First-principles data

Crystal & Space group & System & Theory & Result \\
\hline
Ti2ZrN3(1 0 0) slab & C2/m, no. 12 & 13.0 Å film & DFT (r2SCAN) & density of states within about 0.2 eV of the Fermi energy 0.378 states/eV per atom \\
rutile tin dioxide & P42/mnm, no. 136 & neutral vacant tin site, 24-atom cell, Sn-rich & SevenNet-l3i5 (machine-learned potential) & formation energy 11.8 eV \\